Simulation summary

- Ba2 Ga1 Pt1 in R3m: PBEsol (remark: doubtful) mean magnitude of the group velocity on the Fermi surface 2.581 10⁵ m/s
- Cu1 Pt1 Zr6 in Pm3̄: LDA ΔHf -0.3 eV/atom
- CuAlI4 in I-4: N12 (remark: doubtful) hole conductivity effective mass (directional harmonic mean) 2.061 m_0
- B2 Cl1 F1 Se2 in Amm2: HSE06+D3 average distance from Cl to the nearest atom 1.721 Å
- Al2 B1 N3 in Cc, +2% equibiaxial strain in (100): r2SCAN cell volume per atom 9 Å3/atom
- CdSbO2I in P21/m: PBEsol hole conductivity effective mass (directional harmonic mean) 0.829 m_0, VRH shear modulus G 15.98 GPa, Hill Young's modulus EH 43.90 GPa, polycrystalline Poisson's ratio ν (Hill average) 0.374, aggregate compressional wave velocity VP 3.522 km s⁻¹
- chalcopyrite-type ZnGeP₂: r2SCAN lattice constant a 5.444 Å, length of lattice vector c 10.72 Å, theoretical density 4.178 g/cm^3, nearest-neighbor distance averaged over all atoms 2.339 Å; vs lab value: a = 5.465, c = 10.771 Å (chalcopyrite, 298 K), density 4.17 g/cm³ (chalcopyrite)
- Ba2 O6 Pb1 Sn1 in C2/m: r2SCAN (remark: without LO-TO splitting) highest phonon wavenumber at q = 0 (without LO–TO splitting) 691 cm⁻¹
- Hf2PdPt3 in P4mm: PET-OMAD-S (machine-learned potential) cell volume per atom 17 Å3/atom
- P4 V1 in C2/c: r2SCAN average DOS within approximately ±0.2 eV of the Fermi level 0.452 states/eV per atom
- Ca2RuGaN in P4/mmm: HSE06 ΔHf -0.5 eV/atom
- Hg3 S1 Se1 Te1 in Cm: LDA lowest optical phonon frequency at Γ (imaginary shown as negative) 20.61 cm⁻¹